PBE0-D3(BJ)//ωB97X-D3(BJ) run on dissociative electron attachment to gas-phase WCl(NH2) producing WCl⁻ and NH2 (remark: not checked against measurements; a ground state's spin is unsure) finished: thermochemical threshold energy at 0 K = 2.77 eV
ωB97M-V//ωB97X-D3(BJ) run on gaseous H2CN, name: methaniminyl radical (remark: not checked against measurements) finished: vertical ionization energy = 10.48 eV, adiabatic ionization energy (the cation is rearranged) = 7.39 eV, vertical electron affinity = 0.34 eV, anion vertical detachment energy = 0.54 eV
r2SCAN+rVV10//rev-vdW-DF2 run on Al(C2H5)2(ads) on Al3Sc(111) with Al/Sc termination (remark: the same calculation in rev-vdW-DF2 missed its lab check) finished: formation energy (against Al(s), CH4(g) and H2(g)) = 1.96 eV
rev-vdW-DF2//r2SCAN+rVV10 run on fluorinated w-ZnO(10-10) (11.9 F/nm²), reaction Zn(SCH3)2* → Zn vacancy + Zn(SCH3)2(g) at a top Zn atom (originally bonded to 4 F and 1 O), 1.34 nm² cell (remark: not checked against measurements; the surface is metastable, as it has a lower form) finished: desorption energy of the etch product = 2.78 eV
scalar-relativistic LDA run on isolated system of one neutral xenon atom and one neutral lanthanum atom, lowest electronic state found, relative to the separate atoms (remark: not checked against measurements) finished: interaction energy (1.4 Å apart) = 86.28 eV, interaction energy (1.5 Å apart) = 62.50 eV, interaction energy (1.6 Å apart) = 44.73 eV, interaction energy (1.8 Å apart) = 22.28 eV, interaction energy (2 Å apart) = 10.95 eV, interaction energy (2.2 Å apart) = 5.248 eV
DD-r2SCAN run on cubic gallium monoarsenide, O_As–B_Ga center, in its lowest form at each charge finished: relaxation volume (charge -1, Fermi level at the valence band top) = -25.9 Å³, relaxation volume (charge -1, Fermi level at the conduction band bottom) = -44.1 Å³, slope of the formation energy with tensile biaxial strain in the (001) plane (charge -1, Fermi level at the valence band top, minimum over orientations) = 48 meV/%, slope of the formation energy with tensile biaxial strain in the (001) plane (charge -1, Fermi level at the valence band top, maximum over orientations) = 320 meV/%, slope of the formation energy with tensile strain under uniaxial stress along [110] (charge -1, Fermi level at the valence band top, minimum over orientations) = 4 meV/%, slope of the formation energy with tensile strain under uniaxial stress along [110] (charge -1, Fermi level at the valence band top, maximum over orientations) = 220 meV/%
r²SCAN run on wurtzite-type AlN with boron substituted on 8.33% and yttrium on 8.33% of the cation sites, stress-free, one quasi-random Al40B4Y4N48 cell, single domain (remark: not checked against measurements) finished: piezoelectric constant e33 = 1.67 C/m², piezoelectric constant e31 = -0.46 C/m², piezoelectric constant e15 = -0.31 C/m², piezoelectric constant e31,f of a clamped film = -1.06 C/m²
HSE06 on r2SCAN+rVV10 geometries run on antipolar Pbca HfO2 (011) slab in vacuum (3 cation layers), indexed on a 10.0 × 5.2 × 5.0 Å cell, bare (remark: not checked against measurements) finished: energy of the crystal that it was cut from relative to the bulk monoclinic (P21/c) phase = 57.8 meV per cation
PBEsol + Boltzmann transport with a constant mean free path run on ScNi2Ga (space group Fm-3m), r2SCAN structure (remark: not checked against measurements) finished: transverse orbital magnetoresistance Δρ/ρ (averaged over three axes, with field times mean free path at 100 T nm) = 0.84 %, transverse orbital magnetoresistance Δρ/ρ (averaged over three axes, with field times mean free path at 1000 T nm) = 26 %, longitudinal orbital magnetoresistance Δρ/ρ (averaged over three axes, with field times mean free path at 100 T nm) = 0.28 %, longitudinal orbital magnetoresistance Δρ/ρ (averaged over three axes, with field times mean free path at 1000 T nm) = 7.3 %
RPBE//rev-vdW-DF2 run on the reaction CH3CH2C* → CH3CHC* + H* on Sc/Si-terminated ScSi(010) (axes c < a < b) (remark: the program warned about an electronic state) finished: activation barrier from the adsorbed reactant = 0.80 eV
rev-vdW-DF2 run on Ru(0001), with a quarter layer of O in hcp hollows (2×2), band of the antisymmetric Ru-O stretch of O bonded to three Ru (8 modes per cell), 1.0 nm² cell (remark: not checked against measurements) finished: infrared intensity (per cell, field normal to the surface) = 0.0 km/mol
r2SCAN + T-matrix and Boltzmann transport run on diamond cubic elemental silicon, Mn_Si defect, neutral, 3 unpaired electrons (remark: this method missed its lab check; leaves out scattering by the defect's spin or reorientation; rough, as its electronic state depends on the k-points; sensitive to a small gap between the defect's levels) finished: lattice thermal conductivity at 300 K (1e17 defects/cm³) = 160 W/(m K), lattice thermal conductivity at 300 K (1e18 defects/cm³) = 141 W/(m K), lattice thermal conductivity at 300 K (1e19 defects/cm³) = 96.9 W/(m K), lattice thermal conductivity at 300 K (1e20 defects/cm³) = 39.0 W/(m K)